Within DFT-HSE06, a slab cut parallel to the (100) plane of Pd4Au4Bi (thickness ≈ 9 Å, indices referred to the ordered cell) is found to have a N(E) within ~0.2 eV of E_F of 0.392 states/eV per atom.
A slab cut parallel to the (110) plane of Ru2Co2NiSi10 (thickness ≈ 9 Å, indices referred to the ordered cell) was studied in vdW-DF, where its N(E) within ~0.2 eV of E_F equals 0.415 states/eV per atom.